Computed values

- P on Si's site with added H near the interface of nitrided SiO2 on the polar faces of 4H-SiC, 0.7 Å into the 4H-SiC from interface 1, the Si face, (0001), of 4H-SiC against nitrided SiO2: HSE06 (remark: one site in one model) net spin magnetic moment in charge state +2 0.00 μ_B
- O-vacancy–2H complex near the interface of a Si4O5N2 overlayer on Si(001), 0.6 Å into the amorphous Si4O5N2 from interface 1: HSE06 (remark: one site in one model) net spin magnetic moment in charge state +1 1 μ_B, largest atomic Hirshfeld spin population, on Si, charge state +1 0.57 μ_B
- N_O with added H near the a-HfO2/a-In2O3 interface, 5.5 Å into the amorphous In2O3 from interface 1: HSE06 (remark: one site in one model; the passivant doesn't stay bonded at the defect) net spin magnetic moment in charge state +1 1 μ_B, largest atomic Hirshfeld spin population, on N, charge state +1 0.83 μ_B
- single In vacancy near where Al2O3 meets the As-terminated (001) face of In0.5Ga0.5As, 2.3 Å into the In0.5Ga0.5As from interface 2, the lower As-terminated (001) face of In0.5Ga0.5As against Al2O3, at a site bonded to 4 As: HSE06 (remark: one site in one model) net spin magnetic moment in charge state -3 0.00 μ_B, minimum arsenic–arsenic separation across the vacancy in the -3 charge state 3.31 Å
- O vacancy with added N near the interface of monoclinic HfO2(001) on amorphous SiO2, 5.9 Å into the monoclinic HfO2 from interface 1: HSE06 (remark: one site in one model) net spin magnetic moment in charge state +3 2 μ_B, N–O bond length, the shortest bond of the N atom, in charge state +3 1.245 Å, IAO charge of the N atom, charge state +3 -0.10 e, largest atomic Hirshfeld spin population, on N, charge state +3 1.06 μ_B
- interstitial O near the interface of SiO2 with Al0.25Ga0.75N of either polarity, 0.5 Å into the amorphous SiO2 from interface 2, the N face, (000-1), of Al0.25Ga0.75N against SiO2, bonded to 1 Ga + 1 Si at charge +2, bonded to 1 Ga + 1 Si at charge -2: HSE06 (remark: one site in one model; the defect moves or rebonds away from this site) net spin magnetic moment in charge state +1 1 μ_B, O–Si bond length, the shortest bond of the O atom, in charge state +1 1.574 Å, IAO charge of the O atom, charge state +1 -0.85 e, largest atomic Hirshfeld spin population, on O, charge state +1 0.52 μ_B
- C on O's site with added F near the interface of amorphous SiO2 on amorphous InGaZnO4, 1.7 Å into the amorphous InGaZnO4 from interface 1: HSE06 (remark: one site in one model) net spin magnetic moment in charge state +5 0.00 μ_B
- missing O atom with S added, near the boundary of amorphous ZrO2 on amorphous Al2O3, 0.1 Å into the amorphous Al2O3 from interface 1: HSE06 (remark: one site in one model) net spin magnetic moment in charge state +2 0.00 μ_B, S–O bond length, the shortest bond of the S atom, in charge state +2 1.695 Å, IAO charge of the S atom, charge state +2 0.21 e